## CuLi$_2$Cs$_3$Te$_3$ (Cmme, No. 67)
r2SCAN+rVV10 results
elastic shear modulus: 10 GPa
Young modulus: 26 GPa

## Sr4Sm4Ga3AlO16 (P-1)
DFT-r2SCAN results
volume: 12.8 Å^3/atom